Computed values

Ca2PtSe (P4/mmm); DFT-PBEsol; theoretical band gap 1.01 eV
Cs2H2SSe (P1); rMS-RPBEl (remark: doubtful); theoretical band gap 3.55 eV
Mg2ZnCdPt2O8 (Imm2); PBE0; theoretical band gap 3.49 eV
Nb4AuGaC2 (P-6m2); DFT-PBEsol; theoretical band gap 0.00 eV
L12 ZrPt3, ε_biax = +0.75% in the (001) plane; DFT-r2SCAN; theoretical band gap 0.00 eV
B4PN3 (Imm2); GW (G0W0 from HSE06); theoretical band gap 2.91 eV
Ca4AsPF2 (Pmm2); B3LYP; theoretical band gap 2.21 eV
titanium orthosilicate (TiSiO4) (I-4m2); r²SCANh+SOC; theoretical band gap 3.30 eV